Computed values

compound	system	method	lattice parameter along the a axis [Å]	c [Å]	mass density [g/cm3]	⟨dNN⟩ [Å]	minimum first-shell coordination distance d_min of Nb [Å]	d_max from Nb to its first coordination shell [Å]
mu-Nb7Co6	+1.5% uniaxial strain along [11-20]	r²SCAN	4.960	25.72	9.045	2.526	2.495	3.171